Crystal & Space group & Case & Theory & Remark & Result \\
\hline
ZrTiIr(110) slab & I4mm & slab: large & DFT (r2SCAN) & - & Ead of F using r²SCAN -2.878 eV \\
Mg₂Ge₂SbP₃ & C2 & - & the study of doping limits (r2SCAN, against HSE06's band edges) & - & n-type Fermi-level pinning position below the conduction band edge 0.04 eV; p-type pinning energy relative to the VBM 0.24 eV \\
NiFe2Se4 & C2/m & - & DFT (r2SCAN) & - & maximum atomic magnetic moment μ_max 3.46 Bohr magnetons; saturation magnetisation μ_0M_s 0.00 T; magnitude of the spin polarisation P at the Fermi energy 0.00 %; FM stabilisation energy against the most favourable competing order -28 meV per magnetic atom \\
In₂Se₂S & R3m & - & DFT (r2SCAN) & - & V/N 27.3 Å3/atom \\
CaThMn4Ge4 & Cmmm & - & DFT (r2SCAN) & - & V/N 18.9 Å3/atom \\
La₃ScO₆ & R3̄ & Cl in an interstitial position (Clᵢ) & the study of a defect (r2SCAN, against HSE06's band edges) & - & formation energy of the defect with the Fermi level at mid-gap, under growth conditions that favour it 2.34 eV; formation energy of interstitial Cl at mid-gap, referenced to elemental Cl 0.46 eV \\
Sm₅Zn₄In(110) slab & P4/mmm & - & DFT (r2SCAN) & - & r2SCAN molecular adsorption energy of NH₃ -0.94 eV \\
Ba₂LuCuO₄(110) slab & P4/mmm & - & DFT (r2SCAN) & - & IP 4.39 eV \\
PbGaO(BO₃) & Pnma & neutral B vacancy defect (Vac_B) & DFT (r2SCAN) & - & change in net spin moment caused by a single vacancy 1 Bohr magnetons \\
CdInSbTe & R3m & - & G0W0@r2SCAN & - & calculated G₀W₀ quasiparticle band gap 0.79 eV \\
ScMgIr2 & P4/mmm & - & DFT (r2SCAN) & −0.87 eV and −0.63 eV on other faces & r2SCAN Ead(H₂O) -0.88 eV \\
CoIr2 & Immm & (110) surface & DFT (r2SCAN) & - & workfunction 5.32 eV \\
La₂SiO₄Se & Pbcm & - & hybrid DFT (HSE06) & - & V/N 16.1 Å3/atom \\
Sr₃LaZnRuO₈ & Amm2 & - & hybrid DFT (HSE06) & - & calculated smallest direct gap 2.57 eV; calculated energy gap including spin-orbit interaction 2.54 eV \\
Al32Ge16Te15Se & P-4 & - & HSEsol & - & calculated electronic band gap 1.54 eV \\
CuInSnSe₄ & I4̄ & neutral In vacancy defect (Vac_In), In-rich & DFT (r2SCAN) & - & formation enthalpy 3.58 eV \\
Ca₂Bi₂Te₅ & P3̄m1 & - & r2SCAN+rVV10 & - & calculated electronic band gap 1.11 eV \\
Sc₆TeSe₅(101̄) slab & C2/m & - & DFT (r2SCAN) & - & workfunction 2.86 eV \\
RbCu₂(SO₄)₂(OH)·H₂O & Cm & - & hybrid DFT (HSE06) & - & calculated electronic band gap 4.13 eV \\
NaBa₃NbO₆ & R3̄c & - & DD-r2SCANH with spin-orbit coupling & - & lowest direct band-to-band transition energy minus band gap in DD-r2SCANH 0.00 eV \\
TaBO4 & I41/amd & (101) surface & HSE06, as a correction to r2SCAN & - & EA (HSE06) 2.95 eV; IP (HSE06) 8.21 eV \\
Ni₁₆Sn₁₅WO₄₈ & R3 & - & r2SCAN+U & - & maximum atomic magnetic moment μ_max 1.71 Bohr magnetons; saturation magnetisation μ_0M_s 0.00 T \\
TlAs₃O₈ & P3̄ & - & hybrid DFT (HSE06) & - & lowest E_f (antisite pair) 3.60 eV \\
La₃RhBi & Pnma & - & r2SCAN+rVV10 & - & V/N 31.0 Å3/atom \\